At the r2SCAN ΔSCF level, the N_{O}–Hf_{Al} complex in rhombohedral lanthanum aluminum oxide (charge 0, atom: Hf with 1 N at 1.98 Å and 5 O at 2.03 to 2.09 Å, part of the defect) (remark: such values missed their lab check, which had only other elements; the frozen core may make Hf's shifts 10 to 20% too large) shows a ΔE_B(Hf 4f) relative to Hf_Al (q = +1) of -0.85 eV, a Hf 4f initial-state CLS vs. Hf_Al (q = +1) of -0.72 eV and a final-state component of the Hf 4f CLS (vs. Hf_Al with q = +1) of -0.13 eV.

According to PBEsol ΔSCF on HSE06 geometries, a Hf atom (bonded to 4 O at 2.04 to 2.15 Å and 2 N at 2.37 to 2.41 Å; 3.1 Å from the defect's centre; 0.9 Å into the amorphous HfO2 from the interface at the N face (000-1) of GaN) at an N dangling bond (backed by three Ga) (charge 0; spin moment 1 μB; 1.2 Å into the GaN from the interface at the N face (000-1) of GaN) in a stack of HfO2 on GaN(0001) (remark: atoms' shifts narrowly missed their lab check; one small model of the interface; the mean of any spin-split line; the frozen core made Hf's shifts 21% too large in test molecules) has a Hf 4f CLS vs. the same atom with the defect absent of -0.09 eV.

According to HSE06 ΔSCF, a Hf atom (bonded to 5 O at 2.01 to 2.19 Å and 1 F at 2.11 Å; bonded to the added F; 5.7 Å into the amorphous HfO2 from the other interface) at an O vacancy with added F (charge +1; 5.5 Å into the amorphous HfO2 from the interface) in a stack of amorphous HfO₂ film on amorphous In₂O₃ (remark: atoms' shifts narrowly missed their lab check; one small model of the interface; the frozen core made Hf's shifts 21% too large in test molecules) has a Hf 4f CLS vs. the same atom with the defect absent of 0.79 eV.

At the HSE06 ΔSCF level, a Hf atom (bonded to 6 O at 1.92 to 2.41 Å; 2.5 Å from the defect's centre; 0.6 Å into the amorphous HfO2 from the interface) at an O vacancy with added NH (charge +6; 1.6 Å into the amorphous InGaZn4O7 from the interface) in a stack of amorphous HfO2 on amorphous InGaZn4O7 (remark: atoms' shifts narrowly missed their lab check; one small model of the interface; includes a wider rearrangement of the stack; an unsure alignment; atoms move off their sites; the passivant doesn't stay bonded at the defect; the frozen core made Hf's shifts 21% too large in test molecules) shows a Hf 4f binding energy shift relative to the average inside the defect-free amorphous HfO₂ of 0.50 eV.